Calculated properties

Formula  Space group  Case  Theory  Specific surface energy [J/m^2]
WCo₅Pt₆(010) surface  Cmmm  17.0 Å film  r2SCAN+rVV10  2.59